{"formula": "V3Fe", "sg": "Pm-3n", "case": "under biaxial strain of -2.25% in the (001) plane, other dimensions fixed", "xc": "TM", "density of states within about 0.2 eV of the Fermi level [states/eV per atom]": 0.765, "energy relative to the unstrained cell [meV/atom]": 20.88, "mean in-plane stress, positive in tension [GPa]": -13.36}
{"formula": "Y2PtPd", "sg": "Fm-3m", "xc": "MS2", "density of states within about 0.2 eV of the Fermi level [states/eV per atom]": 0.558, "mean Fermi velocity [10⁵ m/s]": 6.761}
{"formula": "HfCo2Au", "sg": "P4/mmm", "xc": "DFT-LDA", "density of states within about 0.2 eV of the Fermi level [states/eV per atom]": 0.743, "mean Fermi velocity [10⁵ m/s]": 2.205, "spin polarisation near the Fermi level [%]": -70.34, "largest spin moment on one atom [μB]": 0.507}
{"formula": "Cu2TeS", "sg": "Cmc21", "case": "cell parameters taken from Ag2TeS", "xc": "AM05", "remark": "doubtful: a control may not isolate what it is meant to, or may not be quite as described", "density of states within about 0.2 eV of the Fermi level [states/eV per atom]": 0.238}
{"formula": "SrSn2", "sg": "P-3m1", "xc": "r2SCAN meta-GGA", "density of states within about 0.2 eV of the Fermi level [states/eV per atom]": 0.069, "shear modulus (Hill average) [GPa]": 21.34, "Young's modulus (Hill average) [GPa]": 54.03, "elastic constant C11 [GPa]": 78.85, "elastic constant C12 [GPa]": 29.03, "elastic constant C13 [GPa]": 23.98}
{"formula": "PtSeTe", "sg": "P-3m1", "case": "-2.25% strain along the [1-100] axis, no transverse cell relaxation", "xc": "r2SCAN meta-GGA", "density of states within about 0.2 eV of the Fermi level [states/eV per atom]": 0.358}
{"formula": "Si2Ge3C", "sg": "Imm2", "case": "under biaxial strain of +1% in the (001) plane, other dimensions fixed", "xc": "SCAN", "density of states within about 0.2 eV of the Fermi level [states/eV per atom]": 0.026}
{"formula": "RaSrF2", "sg": "R-3m", "xc": "DFT-LDA", "density of states within about 0.2 eV of the Fermi level [states/eV per atom]": 0.302, "mean Fermi velocity [10⁵ m/s]": 2.867}
{"formula": "MnBi2", "sg": "Pnnm", "case": "cell parameters taken from MnSb2", "xc": "r2SCAN meta-GGA", "density of states within about 0.2 eV of the Fermi level [states/eV per atom]": 0.644, "spin polarisation near the Fermi level [%]": -59.00, "largest spin moment on one atom [μB]": 2.413}
{"formula": "CaLaZnIn", "sg": "F-43m", "xc": "DFT (PBEsol)", "density of states within about 0.2 eV of the Fermi level [states/eV per atom]": 0.538, "mean Fermi velocity [10⁵ m/s]": 4.233, "shear modulus (Hill average) [GPa]": 27.56, "Young's modulus (Hill average) [GPa]": 69.13, "elastic constant C11 [GPa]": 70.51, "elastic constant C12 [GPa]": 35.06}
{"formula": "SrNiCuSi", "sg": "P63mc", "xc": "WC", "density of states within about 0.2 eV of the Fermi level [states/eV per atom]": 0.464}
{"formula": "NbWIr6", "sg": "P-6m2", "xc": "r2SCAN+D3(BJ)", "density of states within about 0.2 eV of the Fermi level [states/eV per atom]": 0.426}
{"formula": "AuZn", "sg": "I41/amd", "xc": "DFT (PBEsol)", "density of states within about 0.2 eV of the Fermi level [states/eV per atom]": 0.175, "mean Fermi velocity [10⁵ m/s]": 12.44}
{"formula": "Pd4AuCuSn2", "sg": "Amm2", "xc": "DFT-LDA", "density of states within about 0.2 eV of the Fermi level [states/eV per atom]": 0.422}
{"formula": "V4Ni", "sg": "C2/m", "xc": "HSE06 hybrid DFT", "density of states within about 0.2 eV of the Fermi level [states/eV per atom]": 0.638}
{"formula": "NbPt4", "sg": "I4/m", "xc": "DFT (PBEsol)", "density of states within about 0.2 eV of the Fermi level [states/eV per atom]": 1.025, "shear modulus (Hill average) [GPa]": 105.5, "Young's modulus (Hill average) [GPa]": 281.1, "elastic constant C11 [GPa]": 401.4, "elastic constant C12 [GPa]": 205.7, "elastic constant C13 [GPa]": 228.7}
{"formula": "V5RhAl2", "sg": "P-4m2", "xc": "r2SCAN+SOC", "density of states within about 0.2 eV of the Fermi level [states/eV per atom]": 0.629}
{"formula": "FePt2Zn", "sg": "P4/mmm", "xc": "WC", "density of states within about 0.2 eV of the Fermi level [states/eV per atom]": 0.455, "mean Fermi velocity [10⁵ m/s]": 5.863, "spin polarisation near the Fermi level [%]": -40.68, "largest spin moment on one atom [μB]": 3.049}
{"formula": "Sb4SeTe5", "sg": "C2/m", "xc": "r2SCAN meta-GGA", "density of states within about 0.2 eV of the Fermi level [states/eV per atom]": 0.193}
{"formula": "Mn4Al3Si", "sg": "P4/mmm", "case": "+1.5% biaxial strain in the (001) plane", "xc": "DFT-LDA", "density of states within about 0.2 eV of the Fermi level [states/eV per atom]": 0.959, "spin polarisation near the Fermi level [%]": -58.47, "largest spin moment on one atom [μB]": 1.807}
{"formula": "Ti2Sn", "sg": "I4/mmm", "xc": "r2SCAN meta-GGA", "density of states within about 0.2 eV of the Fermi level [states/eV per atom]": 1.082, "mean Fermi velocity [10⁵ m/s]": 1.886, "Drude plasma energy (mean over directions) [eV]": 2.659, "Drude plasma energy (in the basal plane) [eV]": 2.405, "Drude plasma energy (along c) [eV]": 3.106, "resistivity times mean free path, ρλ (mean over directions) [10⁻¹⁶ Ω m²]": 16.65}
{"formula": "Zr4LiCu", "sg": "Cmmm", "xc": "DFT (PBEsol)", "density of states within about 0.2 eV of the Fermi level [states/eV per atom]": 0.618, "shear modulus (Hill average) [GPa]": 45.29, "Young's modulus (Hill average) [GPa]": 116.9, "Poisson's ratio (Hill average)": 0.291, "longitudinal speed of sound in a polycrystal [km/s]": 4.935, "transverse speed of sound in a polycrystal [km/s]": 2.681}
{"formula": "LiCu2BiS4", "sg": "I-42m", "case": "(001) plane strained biaxially by +0.75%", "xc": "DFT-LDA", "density of states within about 0.2 eV of the Fermi level [states/eV per atom]": 0.451}
{"formula": "CdSnTe2", "sg": "R-3m", "xc": "r2SCAN meta-GGA", "density of states within about 0.2 eV of the Fermi level [states/eV per atom]": 0.209, "mean Fermi velocity [10⁵ m/s]": 5.539, "Drude plasma energy (mean over directions) [eV]": 2.184, "Drude plasma energy (in the basal plane) [eV]": 2.148, "Drude plasma energy (along c) [eV]": 2.253, "resistivity times mean free path, ρλ (mean over directions) [10⁻¹⁶ Ω m²]": 59.99}